First-principles data

* La$_{2}$Y$_{3}$Pt$_{4}$ (P2$_{1}$/c, monoclinic): DFT (r2SCAN) unscreened plasma frequency 1.96 eV, Fermi-surface rms average of v$_{F}$ 2.13 ×10⁵ m/s, electrical resistivity times electron MFP 30.0 ×10⁻¹⁶ Ω m², minimum plasma frequency 1.72 eV, highest plasma frequency ω$_{p}$ in any direction 2.27 eV, ρλ product along the best axis 22.8 ×10⁻¹⁶ Ω m²
* Ca4PbPo5 (I4/mmm): r2SCAN+rVV10 volume 34.9 Å³/atom
* Ca$_{3}$Rh$_{2}$H$_{12}$ (P$\bar{3}$m1, trigonal): DFT (r2SCAN) energy separation between the two highest valence bands 0.00 eV
* TiMo$_{3}$ (Immm, orthorhombic): DFT (r2SCAN) 450 nm reflectance 60 %, 550 nm reflectance 61 %, 633 nm reflectance 63 %, 650 nm reflectance 63 %